According to transition-state theory on optB88-vdW//r²SCAN+rVV10, tris(acetylacetonato)ruthenium adsorbed on pristine cubic TaN(100), distorted (1.54 nm² surface unit cell) (remark: not checked against measurements; a structure isn't fully relaxed; crowded by its periodic images; its electronic state is in doubt; the adsorbed molecule has a nearly broken bond; the ideal slab's distortion is peculiar to this cell) has an Arrhenius parameter Ea of molecular desorption at 250 °C of 6.53 eV, a log10(k_des/s⁻¹) for molecular desorption at 150 °C of -52.6, a log10(k_des/s⁻¹) for molecular desorption at 250 °C of -37.7, a log10(k_des/s⁻¹) for molecular desorption at 350 °C of -27.7 and a log10(k_des/s⁻¹) for molecular desorption at 450 °C of -20.4.
According to optB88-vdW//r²SCAN+rVV10, the reaction Ru(EtCp)2 → C14H17Ru* + H* (by C-H scission; Ru(EtCp)2 = bis(ethylcyclopentadienyl)ruthenium) at a full inhibitor layer of ethanol (bound by EtOH + OH* → C2H5O* + H2O; 3.4 per nm²), less one molecule per cell, on amorphous MoO3 with 4.1 OH per nm² (a model of molybdenum's native oxide) (1.46 nm² cell) (remark: not checked against measurements; from a constrained structure, not a true saddle; its electronic state is in doubt; one patch of a glass that a learned potential made; the adsorbed precursor is ionized, so this holds only at about one per cell) has a ΔE‡ (from the adsorbed state) of 1.41 eV.
At the transition-state theory on rev-vdW-DF2//r²SCAN+rVV10 level, H2O adsorbed on a full inhibitor layer of butanal (bound by butanal → C4H7O* + ½ H2; 5.6 per nm²) on bare TiN(100) (1.78 nm² cell, gas at 10 Pa) (remark: r2SCAN+rVV10 missed its lab check on layers' densities and losses; includes a rearrangement of the surface) shows a log10 of the equilibrium fractional coverage by the intact molecule at 250 °C, ignoring reactions of -3.5.
According to HSE06-D3(BJ)//r²SCAN+rVV10, the reaction SiMe3(NHSiMe3) → SiMe3* + NHSiMe3* (with one of the surface's OH pulled off it and onto the Si, so that the unit has no bond to the surface; SiMe3(NHSiMe3) = hexamethyldisilazane) on amorphous HfO2 film surface with an areal OH density of 6.7/nm² (1.19 nm² surface unit cell) (remark: r2SCAN+rVV10 missed its lab check on barriers; one patch of a glass that a learned potential made) has a ΔE‡ (from the adsorbed state) of 1.23 eV and an apparent activation energy relative to the separated reactants of -0.10 eV.
At the rev-vdW-DF2//r²SCAN+rVV10 level, the reaction [C9H15N2]* + Ru(EtCp)2 → EtCp* + [C9H15N2]Ru(EtCp)* (Ru(EtCp)2 = bis(ethylcyclopentadienyl)ruthenium) at a full inhibitor layer of 1,3-diisopropylimidazol-2-ylidene (bound by IiPr → C9H15N2* + ½ H2; 1.9 per nm²) on bare Ru(0001) (1.57 nm² cell) (remark: not checked against measurements; from a constrained structure, not a true saddle) shows an apparent activation energy relative to the separated reactants of 5.77 eV and a ΔE‡ (from the adsorbed state) of 6.34 eV.
According to transition-state theory on r²SCAN+rVV10, HfCl4 adsorbed on a full inhibitor layer of (dimethylamino)dimethyl(3,3,3-trifluoropropyl)silane (bound by SiMe2(C2H4CF3)(NMe2) → SiC6H13NF3* + CH3*; 1.3 per nm²), less one molecule per cell, on bare W(110) (1.48 nm² cell) (remark: not checked against measurements; with estimated vibrations) has an Arrhenius parameter Ea of molecular desorption at 250 °C of 2.91 eV, a lg(A/s⁻¹) for desorption of the undissociated molecule, T = 250 °C of 18.3, a log10(k_des/s⁻¹) for molecular desorption at 150 °C of -16.4, a log10(k_des/s⁻¹) for molecular desorption at 250 °C of -9.7 and a log10(k_des/s⁻¹) for molecular desorption at 350 °C of -5.2.
According to optB88-vdW//r²SCAN+rVV10, the reaction Mo(cht)(CO)3 → Mo(cht)(CO)2* + CO (Mo(cht)(CO)3 = tricarbonyl(cycloheptatriene)molybdenum) on wurtzite CoO(0001) with 5.7 bridging OH per nm² (a model of cobalt's native oxide) (1.40 nm² cell) (remark: not checked against measurements; this method nearly closes the oxide's gap) has a reaction energy from the separated reactants to the adsorbed products of -0.74 eV, a reaction energy to the fully separated products, referenced to the separated reactants of 0.32 eV, an overall reaction energy, separated reactants to separated products (annealed surface) of -0.08 eV and an energy of desorption of the volatile product of 1.06 eV.
According to transition-state theory on optB88-vdW//r²SCAN+rVV10, the reaction [C7H5O2]* + Hf(NMe2)4 → NMe2* + [C7H5O2]Hf(NMe2)3 (Hf(NMe2)4 = tetrakis(dimethylamido)hafnium) at a full inhibitor layer of benzoic acid (bound by PhCOOH + NH2* → C7H5O2* + NH3; 4.3 per nm²), less one molecule per cell, on a-Si3N4 with 4.3 NH2/nm² and 4.3 NH/nm² (1.16 nm² supercell, gas pressure 10 Pa) (remark: not checked against measurements; from a constrained structure, not a true saddle; its edge-sharing tetrahedra may be unusually reactive; one patch of a glass that a learned potential made; the final products' energy is unknown; the slab has a lower form; with estimated vibrations) has a common logarithm of the net per-site reaction rate in s⁻¹ at 150 °C, competition from other reactions ignored of -49.1, a common logarithm of the net per-site reaction rate in s⁻¹ at 250 °C, competition from other reactions ignored of -41.0 and a common logarithm of the net per-site reaction rate in s⁻¹ at 350 °C, competition from other reactions ignored of -35.5.